Fm-3m Cu (110) covered by R-3m Ti5Al2C3 (0001), fit 4
functional: r²SCAN+rVV10
ideal work of separation: 4.00 J m⁻²
closest atomic contact across the interface: 2.49 Å
ΔΦ (film relative to the substrate): 0.313 eV

Fm-3m RbI (100) covered by Fd-3m Lu2Ti2O7 (100)
functional: r²SCAN+rVV10
ideal work of separation: 0.579 J m⁻²
closest atomic contact across the interface: 2.57 Å
interface dipole: 0.969 eV

BiTeBr on CdPSe3
functional: HSE06 with r²SCAN's spin-orbit shift
calculated Eg(bottom layer): 2.37 eV
calculated Eg(top layer): 1.41 eV

Fm-3m TaN (100) covered by Fm-3m VH2 (111)
functional: r²SCAN+rVV10
ideal work of separation: 2.11 J m⁻²
closest atomic contact across the interface: 1.87 Å
ΔΦ (film relative to the substrate): 1.34 eV

Im-3m Mo(100) on F-43m AlSb(100), fit 2
functional: r²SCAN+rVV10
remark: this method failed a lab check: work of separation
ideal work of separation: 3.87 J m⁻²

Fm-3m Ar (100) covered by Fm-3m TiN (100)
functional: r²SCAN+rVV10
closest atomic contact across the interface: 3.43 Å
interface dipole: 0.243 eV

Nb3TiC4 (Cmmm, #65)
functional: DFT-r2SCAN
G: 213 GPa
modulus of elasticity in tension: 517 GPa

P4/nmm HfSiS (001)/Fm-3m GeTe (110) interface
functional: r²SCAN+rVV10 with HSE06 band edges
remark: this method failed a lab check: a barrier's change between two metals on one substrate
electron injection barrier: 0.361 eV
hole injection barrier: -0.0794 eV